- NiFe(11-20) surface (R-3m, no. 166), 6.2 Å slab: PBEsol net moment 1.8 μB/atom